DFT results

atomic oxygen occupying a subsurface interstice of cobalt/silicon-terminated CoSi$_2$(110), O coverage of 1.2 atoms/nm², most favorable site 2.15 to 4.3 Å beneath the surface; rev-vdW-DF2; vibrational frequency of O in the fixed host (lowest of three modes): 216 cm⁻¹; vibrational frequency of O in the fixed host (middle of three modes): 672 cm⁻¹; vibrational frequency of O in the fixed host (highest of three modes): 715 cm⁻¹